Q: What does r2SCAN give for cubic Li$_{2}$S ((110) biaxial strain, ε = +2.4%)?
A: The energy relative to the unstrained cell is 4.835 meV/atom and the mean in-plane stress, positive in tension is 2.163 GPa.

Q: What does SevenNet-0 (machine-learned potential) give for CoFe$_{2}$O$_{4}$ (Fd-3m) ((001) biaxial strain, ε$_{∥}$ = +1.5%, ε$_{⊥}$ = 0)?
A: The energy relative to the unstrained cell is 4.105 meV/atom and the mean in-plane stress, positive in tension is 4.010 GPa.

Q: What does PET-OMat-S (machine-learned potential) give for TaW4 (C2/m) (-2.4% biaxial strain in the (001) plane)?
A: The energy relative to the unstrained cell is 25.22 meV/atom and the mean in-plane stress, positive in tension is -10.47 GPa.

Task: estimate the RPBE result for ordered Sn$_{0.25}$Ge$_{0.75}$ (P-3m1) ((0001) biaxial strain, ε = +1.6%).
Answer: energy relative to the unstrained cell 4.665 meV/atom and mean in-plane stress, positive in tension 1.714 GPa

Task: estimate the PET-MAD-S 1.6 (machine-learned potential) result for Ga$_{6}$N$_{5}$P (Cm) ((001) biaxial strain, ε = +1%).
Answer: energy relative to the unstrained cell 2.143 meV/atom and mean in-plane stress, positive in tension 2.769 GPa

Q: What does SevenNet-l3i5 (machine-learned potential) give for Ba3Mn2O8 (R-3m) (+1% uniaxial strain along [0001])?
A: The energy relative to the unstrained cell is 0.428 meV/atom and the uniaxial stress, positive in tension is 0.867 GPa.

Task: estimate the MACE-MPA-0 (machine-learned potential) result for C54 TiSi$_{2}$ (ε = -1.5% along [001], all other strain components zero).
Answer: energy relative to the unstrained cell 3.786 meV/atom and uniaxial stress, positive in tension -5.885 GPa

Task: estimate the SevenNet-0 (machine-learned potential) result for GeSi$_{2}$N$_{4}$ (P2$_{1}$/m) ((001) biaxial strain, ε = +2%).
Answer: energy relative to the unstrained cell 10.08 meV/atom and mean in-plane stress, positive in tension 7.029 GPa

Q: What does SevenNet-l3i5 (machine-learned potential) give for Nb$_{2}$O$_{5}$ (Pmmn) ((001) biaxial strain, ε = +1.2%)?
A: The energy relative to the unstrained cell is 4.944 meV/atom and the mean in-plane stress, positive in tension is 4.463 GPa.

Q: What does PBE give for ordered Mg$_{0.5}$Cd$_{0.25}$Zn$_{0.25}$S (I-42m) ((001) biaxial strain, ε = +2.4%)?
A: The energy relative to the unstrained cell is 4.403 meV/atom and the mean in-plane stress, positive in tension is 1.302 GPa.

Task: estimate the PET-OMAD-S (machine-learned potential) result for ordered Ge$_{0.75}$Si$_{1.25}$C (Pm) ((100) biaxial strain, ε$_{∥}$ = +1.6%, ε$_{⊥}$ = 0).
Answer: energy relative to the unstrained cell 5.781 meV/atom and mean in-plane stress, positive in tension 4.145 GPa

Q: What does LDA give for ZnO (ε_[0001] = +3%, uniaxial)?
A: The energy relative to the unstrained cell is 4.819 meV/atom and the uniaxial stress, positive in tension is 4.803 GPa.

Task: estimate the SevenNet-0 (machine-learned potential) result for Rb2AgCrF6 (Fm-3m) (-3% uniaxial strain along [110]).
Answer: energy relative to the unstrained cell 1.672 meV/atom and uniaxial stress, positive in tension -1.034 GPa

Q: What does MEAM (force field) give for Fe$_{2}$CoNi (P-6m2) ((11-20) biaxial strain, ε$_{∥}$ = +2%, ε$_{⊥}$ = 0)?
A: The energy relative to the unstrained cell is 11.86 meV/atom and the mean in-plane stress, positive in tension is 7.896 GPa.

Task: estimate the PBE+D3 result for perovskite KZnF$_{3}$ (Pm-3m) (ε_[001] = +2%, uniaxial).
Answer: energy relative to the unstrained cell 1.390 meV/atom and uniaxial stress, positive in tension 1.588 GPa

Task: estimate the revPBE result for ordered W$_{0.5}$Mo$_{0.5}$Si$_{2}$ (P2) ((001) biaxial strain, ε$_{∥}$ = +3%, ε$_{⊥}$ = 0) (remark: doubtful: it includes the strain energy of another functional's geometry).
Answer: energy relative to the unstrained cell 3.979 meV/atom

Q: What does Stillinger-Weber (force field) give for ZnS (P3m1) ((0001) biaxial strain, ε = -2.4%)?
A: The energy relative to the unstrained cell is 10.05 meV/atom and the mean in-plane stress, positive in tension is -4.058 GPa.

Task: estimate the PBEsol result for HfTiO4 (C2/m) (+3% uniaxial strain along [010], other dimensions held).
Answer: energy relative to the unstrained cell 11.20 meV/atom and uniaxial stress, positive in tension 9.591 GPa

Task: estimate the PET-OMat-S+D3(BJ) (machine-learned potential) result for Na$_{2}$Zn$_{2}$O$_{3}$ (P4$_{3}$2$_{1}$2) ((100) biaxial strain, ε = +1%).
Answer: energy relative to the unstrained cell 0.780 meV/atom and mean in-plane stress, positive in tension 0.945 GPa

Task: estimate the PBE result for zabuyelite (Li2CO3) (C2/c) (-2.25% biaxial strain in the (100) plane).
Answer: energy relative to the unstrained cell 3.693 meV/atom and mean in-plane stress, positive in tension -2.264 GPa

Q: What does LDA give for PbCdSeTe (R3m) (ε_[0001] = -1.6%, uniaxial)?
A: The energy relative to the unstrained cell is 1.020 meV/atom and the uniaxial stress, positive in tension is -0.761 GPa.

Task: estimate the LDA result for GeSc$_{2}$TeS$_{3}$ (Imm2) ((001) biaxial strain, ε$_{∥}$ = +3.6%, ε$_{⊥}$ = 0).
Answer: energy relative to the unstrained cell 26.64 meV/atom and mean in-plane stress, positive in tension 5.394 GPa

Task: estimate the PET-OMAD-S+D3(BJ) (machine-learned potential) result for ordered In$_{0.5}$Al$_{0.5}$P$_{0.5}$As$_{0.5}$ (R3m) ((0001) biaxial strain, ε$_{∥}$ = +2%, ε$_{⊥}$ = 0).
Answer: energy relative to the unstrained cell 9.582 meV/atom and mean in-plane stress, positive in tension 3.092 GPa

Task: estimate the PET-OMat-S (machine-learned potential) result for CdZn3O4 (Cm) (+3.6% biaxial strain in the (001) plane).
Answer: energy relative to the unstrained cell 15.20 meV/atom and mean in-plane stress, positive in tension 4.858 GPa